compound & space group & theory & formation energy [eV/atom] \\
\hline
barium tetrahydroaluminate (BaAl₂H₈) & R3̄m, #166 & r²SCAN & -0.27 \\
ordered CsHg₀.₅Zn₀.₅F₃ & Fm3̄m, #225 & r2SCAN+rVV10 & -2.56 \\